{"formula": "amorphous In-Zn oxide (In:Zn = 1:5)", "case": "Zn atom (neighbours O at 1.89, 2.00, 2.01 and 2.02 Å; nearest metal Zn at 2.82 Å; 2.85 Å from the defect) at interstitial H (charge 0; as H on metal; nearest metals Zn at 1.7 Å, Zn at 1.7 Å, Zn at 2.5 Å, Zn at 2.9 Å and Zn at 3.0 Å)", "xc": "r2SCAN", "remark": "a learned potential made the glass; the structure isn't a minimum in HSE06; the isotropic part lacks core polarization; this form is never the stable one in HSE06", "isotropic HFCC of ⁶⁷Zn [MHz]": -7.3, "⁶⁷Zn hyperfine principal value (smallest in magnitude) [MHz]": -6.8, "zinc-67 principal hyperfine parameter A of intermediate magnitude [MHz]": -7.2, "principal value of A(⁶⁷Zn) with the largest magnitude [MHz]": -8.0}